ωB97M-V/SMD//B3LYP-D4 run on third intermediate in the aqueous cleavage of the Si-O bond of SiF3-OTi(OH)3 (a cluster model of a silicate of Ti) by HF2⁻, 3 further explicit waters, etchant at 1 mol/L, associative path; at this point: adduct finished: Si-O Wiberg bond order (bond to the leaving group) = 0.48, intrinsic atomic orbital charge on the central Si = 1.99 e, intrinsic atomic orbital charge on the leaving O = -0.83 e
PBEsol ΔSCF on HSE06 geometries run on orthorhombic Hf0.5Zr0.5O2(100) on amorphous Al2O3, O atom (bonded to 3 Al at 1.81 to 1.83 Å; 2.6 Å from the defect's centre; 2.3 Å into the amorphous Al2O3 from the interface) at an O vacancy (charge +2; at the interface) in a stack (remark: atoms' shifts narrowly missed their lab check; one small model of the interface; the alloy is an ordered stand-in; includes this model's interface dipole) finished: core-level O 1s binding-energy shift (relative to the mean line inside the orthorhombic Hf0.5Zr0.5O2 without the defect) = 1.30 eV, initial-state part of the O 1s shift (relative to the mean line inside the orthorhombic Hf0.5Zr0.5O2 without the defect) = 0.33 eV, final-state (screening) part of the O 1s shift (relative to the mean line inside the orthorhombic Hf0.5Zr0.5O2 without the defect) = 0.97 eV
TASK on r2SCAN geometries run on Pb-substituted SiGe (F-43m, 1.56% Pb occupancy on the Ge site, 3.7×10²⁰ cm⁻³), non-SOC calculation, ordered alloy host at its undoped r2SCAN lattice constants, periodic neutral impurity array (remark: not checked against measurements) finished: band velocity relative to the undoped band's (corrected for the array's band folding, conduction band, at the level that one electron per dopant would reach) = 1, spectral weight kept by the unfolded band (conduction band, at the level that one electron per dopant would reach) = 98 %, share of the band on Pb (conduction band, at the level that one electron per dopant would reach) = 1.2 %, share of the band on the replaced atom before doping (conduction band, at the level that one electron per dopant would reach) = 0.8 %
RPBE//rev-vdW-DF2 run on the reaction Rh(cyclo[CCHCHCHCH])(CH2CHCHCH2)* → Rh(CH2CHCHCH2)* + cyclo[CCHCHCHCH]* on Rh(100) (remark: an adsorbate's ring lies on the surface, and has nearly left its metal) finished: activation barrier from the adsorbed reactant = 0.79 eV
r2SCAN meta-GGA run on single Co impurity atom in glassy SiOₓ with x = 1.5, charge state +2, averaged over the lowest-energy site in each cell (remark: this method missed its lab check; the glass is a bond-switching model) finished: distance from Co to its nearest atom = 2.05 Å
r2SCAN+rVV10 run on hydroxylated m-HfO₂(001) with 7.6 bridging OH per nm², reaction O-H* + O-SiH(NMe2)2* → (O)2SiH(NMe2)* + HNMe2 (later ligand exchange; following O-H* + SiH(NMe2)3 → O-SiH(NMe2)2* + HNMe2; the grafted Si is bonded to one O of the surface), 1.06 nm² supercell (remark: this method missed its lab check on barriers; a higher saddle may lie on the way; a lower path may exist) finished: activation barrier = 0.86 eV
rev-vdW-DF2 run on H loss from Si₂H₆* to give SiH₃SiH₂* and H* on the Si-terminated (112) facet of tetragonal-phase MoSi₂ already carrying 4.8 Cl adatoms per nm², surface cell area 1.24 nm² (remark: not checked against measurements; the surface itself rearranges; the layer rearranges into a higher form than its reference, and a lower one may exist) finished: reaction energy (each species adsorbed separately) = -0.37 eV
RPBE ΔSCF on r2SCAN+rVV10 geometries run on bare Co(0001) surface, C atom (in CO; bonded to O, and to 3 Co of the surface) of the adsorbed product of the step Mo(CO)6 → Mo(CO)5* + CO*, θ = 1.19 nm⁻² (remark: not checked against measurements; the product may have lower forms) finished: core-level C 1s binding-energy shift (relative to C bonded to O and Mo in gaseous hexacarbonylmolybdenum, after adding the adsorbate-free surface's work function) = -3.15 eV
r2SCAN+rVV10 on rev-vdW-DF2 geometries run on bare CoSi2(111), ending in a Si-Co-Si trilayer, ordered monolayer of the amine C4H11N (R-NH2 → RNH2*, R = butyl), grafting density 3.28 molecules/nm², 2 per simulation cell (remark: not checked against measurements; not every molecule is bonded to the surface) finished: reaction energy per molecule (from the uncoated surface and the gas, negative if favourable) = -1.26 eV
r2SCAN+rVV10 run on bare 4H-SiC(11-20), etch step SOCl2(g) → 2 Cl (each on 1 Si) + SO (on 1 C and 1 Si) (SOCl2 breaking its S-Cl bond), 1.07 nm² cell finished: zero-point correction to the reaction energy (from the separated reactants to the product) = 0.02 eV
r2SCAN+rVV10//rev-vdW-DF2 run on reaction SiH3N(CH3)2* → SiH2N(CH3)2* + H* on Si-terminated PtSi(011) (axes b < a < c) precovered with 3.8 PF3 per nm², surface cell area 1.58 nm² (remark: the same calculation in rev-vdW-DF2 missed its lab check on clean surfaces' barriers; the layer rearranges into a lower form than its reference; counts from the reactant's rearranged layer) finished: activation barrier from the adsorbed reactant = 0.81 eV
r2SCAN+rVV10 run on AlN(0001) under H coverage, reaction N2H4(g) + H* → N2H3* + H2(g) (exchange with a surface group; the molecule's H atom bonds to the surface group's H atom, and the rest of the molecule stays on the surface) at a surface Al atom, H on 75% of the outermost-layer atoms, 1.00 nm² cell (remark: not checked against measurements; other bonds change too) finished: reaction energy (from the separated reactants to the separated products) = -3.28 eV, reaction energy (from the separated reactants to the adsorbed products, before desorption) = -3.64 eV, desorption energy of the gaseous product = 0.36 eV
r2SCAN+rVV10//rev-vdW-DF2 run on MoO₂Br₂* → MoO₂Br* + Br* on Mo₃Si(110), Si-terminated, 3.7 N(CH₃)₂ nm⁻² precoverage, surface cell area 1.35 nm² (remark: the same calculation in rev-vdW-DF2 missed its lab check on clean surfaces' barriers; the layer rearranges into a higher form than its reference, and a lower one may exist; the barrier may be too high, as the path starts above the reactants' lowest state; the search may have missed a lower arrangement of the layer) finished: activation barrier from the adsorbed reactant = 0.97 eV
TASK run on an O vacancy with added SH near the interface of amorphous SiO2 on amorphous InGaZnO4, 1.3 Å into the amorphous InGaZnO4 from interface 1 (remark: one site in one model; one charge is only metastable; the glass itself may hold the carrier; the passivant doesn't stay bonded at the defect; includes a wider rearrangement of the stack; the same calculation in HSE06 missed its lab check) finished: transition level above valence band of amorphous InGaZnO4 (+2/+1) = -0.20 eV
HSE06 on r2SCAN geometries run on heavily sulfur-doped 3C-SiC (F-43m) with 1.56% silicon-site substitution (7.6×10²⁰ cm⁻³), periodic doping, neutral charge state, lattice vectors held at pristine r2SCAN values, -43m symmetry at the dopant, SOC off (remark: this method missed its lab check; another form is close in energy, and other methods may prefer it) finished: optical effective mass (undoped host with as many electrons in rigid bands) = 0.362 m_e, unscreened plasma energy (undoped host with as many electrons in rigid bands) = 2.40 eV
PBEsol at r2SCAN's lattice run on CuAu-type InGaAs₂, C-for-As substitution next to a C-for-As substitution, In and Ga in alternate (001) planes (the real alloy is mostly random), charge +2, C1 symmetry, local vibrational mode: the 3rd highest of 4 found about its light atoms finished: harmonic wavenumber (64-site cell, one k-point) = 300 cm-1
RPBE//rev-vdW-DF2 run on the reaction Co(iPr-amd)2* → Co(CH3CH(CH2)NC(CH3)NCH(CH3)CH3)(iPr-amd)* + H* on Co/Si-terminated CoSi(100) precovered with 10.2 H per nm², 1.56 nm² cell, iPr-amd: N,N'-diisopropylacetamidinate (remark: may be bound too weakly, as this method favours another spin) finished: energy of the transition state relative to the gas-phase reactant = 3.01 eV
r2SCAN+rVV10 run on carbon in P6₃/mmc, graphitic phase, sheared on the (10-10) plane in the [-12-10] direction, remaining stresses zero (remark: not checked against measurements; approximate; only a few wavevectors were tested) finished: true stress at the first instability (an elastic one) = 4.50 GPa, engineering shear strain at the first instability = 0.98 %
optB86b-vdW on r2SCAN geometries run on Ta₄N₃ in I4/mmm, Ga-for-N substitution, B1-derived structure with ordered vacancies, energetically preferred inequivalent site (remark: not checked against measurements) finished: solution energy (against bulk Ga and N2) = 6.58 eV
PBE0-D3(BJ)//ωB97X-D3(BJ) run on the gas-phase dissociative electron attachment e⁻ + WCl5(OtBu) → WCl5 + OtBu⁻ (remark: not checked against measurements) finished: thermochemical threshold energy at 0 K = 1.27 eV
r2SCAN+rVV10//rev-vdW-DF2 run on CH3CHOH adsorbed on Ru(0001) precovered with 9.8 CO per nm², 1.02 nm² cell (remark: the same calculation in rev-vdW-DF2 missed its lab check on clean surfaces; includes a transfer of charge that depends on the cell, and is probably overstated) finished: formation energy (against CH4(g), H2O(g) and H2(g)) = 1.51 eV
r2SCAN meta-GGA run on barium fluoride in Fm-3m, C1 fluorite lattice, fully relaxed shear along [100] on the (001) plane finished: shear modulus (at small strain) = 26.4 GPa
r2SCAN meta-GGA run on amorphous In2O3, O atom (bonded to 4 In; 2.59 Å from the defect) at interstitial H (charge -1; as a hydroxyl; nearest metals In at 2.5 Å, In at 2.6 Å, In at 2.7 Å, In at 2.9 Å and In at 3.0 Å) (remark: such values missed their lab check; a learned potential made the glass; it may ionize in a larger cell; metals trap two of the electrons, and in HSE06 such forms are almost never as stable as charge +1; the sign means little, as η is near 1) finished: quadrupole coupling C_Q of ¹⁷O = 1.04 MHz, field-gradient asymmetry η = 0.93
r2SCAN+rVV10 run on hydroxylated α-quartz SiO₂(0001) with 9.7 geminal Si–OH per nm², band of the bend of OH bonded to Si (the lower in wavenumber of 2 such; 3 modes per cell), cell area 1.4 nm² (remark: such values missed their lab check in r2SCAN+rVV10) finished: harmonic wavenumber (intensity-weighted mean) = 1003 cm-1, harmonic wavenumber with D in place of H = 760 cm-1
G0W0@ωB97X-D3(BJ)//ωB97X-D3(BJ) run on gaseous Mo(allyl)(CO)2, name: (allyl)dicarbonylmolybdenum (remark: not checked against measurements; a ground state's spin is unsure) finished: binding energy of occupied level 19 (counted from the highest, with levels of like energy grouped) = 21.7 eV, binding energy of occupied level 20 (counted from the highest, with levels of like energy grouped) = 25.2 eV, binding energy of occupied level 21 (counted from the highest, with levels of like energy grouped) = 32.8 eV, binding energy of occupied level 22 (counted from the highest, with levels of like energy grouped) = 34.0 eV
r2SCAN meta-GGA run on non-crystalline In–Ga–Zn oxide with [In]:[Ga]:[Zn] = 2:1:3, O atom (bonded to 1 In and 2 Zn; to 1 In and 3 Zn without the defect; 1.97 Å from the defect) at interstitial H (charge -1; as a hydroxyl; nearest metals Zn at 2.5 Å, In at 2.7 Å, Zn at 2.7 Å, Zn at 2.8 Å and In at 3.1 Å) (remark: not checked against measurements; a learned potential made the glass; metals trap two of the electrons, and in HSE06 such forms are almost never as stable as charge +1; includes a lasting rearrangement of the glass; without the cell's charged background, about 0.2 eV higher per unit of positive charge; with the core hole its sign may differ) finished: initial-state O 1s binding-energy shift (relative to its element's mean in the defect-free film) = 0.11 eV, initial-state O 1s binding-energy shift (relative to the same atom without the defect) = 0.26 eV
optB88-vdW//rev-vdW-DF2 run on the reaction SiClF* → SiCl* + F* on Si-terminated HfSi(210) (axes b < c < a) (remark: not checked against measurements) finished: reaction energy (each species adsorbed separately) = -0.29 eV
DFT-LDA run on 3-layer stack of α-In2Se3-type Ga2Se3 (fourfold side down) in AbBcA BcCaB CaAbC stacking, stacking sequence read from the bottom up, capital letters denote anions (remark: not checked against measurements; rough, as the gap is nearly or fully closed; a negative gap means that bands overlap) finished: theoretical band gap = -0.03 eV
r2SCAN+rVV10 run on non-crystalline GeSe, one H2O molecule, transition state with closest guest–host pair H···Se at 2.33 Å, in one cell's bottleneck centred 2.62 Å from the nearest atom of the glass without the guest (remark: a learned potential made the glass) finished: harmonic wavenumber of the guest with the glass held still (highest mode) = 3710 cm-1, harmonic wavenumber of the guest with the glass held still (2nd highest mode) = 3550 cm-1, harmonic wavenumber of the guest with the glass held still (3rd highest mode) = 1590 cm-1, harmonic wavenumber of the guest with the glass held still (4th highest mode) = 410 cm-1, harmonic wavenumber of the guest with the glass held still (5th highest mode) = 360 cm-1, harmonic wavenumber of the guest with the glass held still (6th highest mode) = 280 cm-1
BEEF-vdW on rescaled rev-vdW-DF2 geometries run on arsenic incorporated substitutionally at one lattice site 3.4 Å into ferromagnetic nickel from its (100) surface (remark: the same calculation in rev-vdW-DF2 missed its lab check on pure metals) finished: substitution energy (As taken from gaseous AsH3 minus 3/2 H2, Ni returned to ferromagnetic solid Ni) = -1.15 eV, segregation energy (from the like site 5.2 Å deep, negative if this site is favored) = 0.02 eV
PBEsol ΔSCF on r2SCAN+rVV10 geometries run on Si0.5Ge0.5(100)-(2×1), with one H on each dimer atom, O atom (in C4H10AlO; bonded to C and Al) of the adsorbed product of the step Si-H* + AlMe2(OiPr) → Si-AlMe(OiPr)* + CH4, coverage 0.82 per nm² (remark: its lab check passed, but had no case like this; one random arrangement of the alloy; the product may have lower forms) finished: core-level O 1s binding energy (from the vacuum level of the adsorbate-free surface, calibrated to one measured line) = 535.84 eV
HSE06 hybrid DFT run on Fe_Mo with an adjacent Se vacancy in freestanding single-layer 2H-MoSe₂ (remark: a hybrid suits the metal reservoir poorly; not checked against measurements) finished: formation energy when neutral (from bcc Fe, bcc Mo and solid Se) = 4.82 eV